DFT results

Within transition-state theory on RPBE, an isolated Zr adatom at the A-type step (square microfacet) of Co(0001) (remark: the same calculation in r2SCAN+rVV10 missed its lab check on barriers; only a scale, as the barrier is under 3 kT) is found to have a step-edge diffusion hop rate per path along the lower side of the step at 400 °C of 8.3e+10 s⁻¹.
Within transition-state theory on PBEsol, an adsorbed Rh monomer at a type-B step (triangular microfacet) on Pt(111) (remark: the same calculation in r2SCAN+rVV10 missed its lab check on barriers; functionals disagree on its spin) is found to have a step-edge diffusion hop rate per path along the lower side of the step at 25 °C of 290 s⁻¹, a step-edge diffusion hop rate per path along the lower side of the step at 100 °C of 27000 s⁻¹, a step-edge diffusion hop rate per path along the lower side of the step at 250 °C of 4.7e+06 s⁻¹ and a step-edge diffusion hop rate per path along the lower side of the step at 400 °C of 8.1e+07 s⁻¹.
Ru adatom at a close-packed Ag(100) step was studied in transition-state theory on r2SCAN+rVV10 (remark: this method missed its lab check on barriers; the adatom is metastable, as it's lower once it enters or rearranges the surface), where its step-edge diffusion hop rate per path along the lower side of the step at 25 °C equals 69000 s⁻¹, its step-edge diffusion hop rate per path along the lower side of the step at 100 °C equals 2.4e+06 s⁻¹, its step-edge diffusion hop rate per path along the lower side of the step at 250 °C equals 1.4e+08 s⁻¹ and its step-edge diffusion hop rate per path along the lower side of the step at 400 °C equals 1.4e+09 s⁻¹.
Within transition-state theory on r2SCAN+rVV10, Sn adatom at a close-packed Cu(100) step (remark: this method missed its lab check on barriers) is found to have a step-edge diffusion hop rate per path along the lower side of the step at 25 °C of 2.5e+08 s⁻¹, a step-edge diffusion hop rate per path along the lower side of the step at 100 °C of 1.5e+09 s⁻¹, a step-edge diffusion hop rate per path along the lower side of the step at 250 °C of 1.2e+10 s⁻¹ and a step-edge diffusion hop rate per path along the lower side of the step at 400 °C of 3.6e+10 s⁻¹.